DFT results

Calculations on Rh replacing Ga in α-Ga2O3 (space group R-3c) with r2SCAN with HSE06 band edges (remark: such peaks were too low in GaN) yield an emission maximum assuming radiative electron capture by a center of charge +1 of 1.98 eV.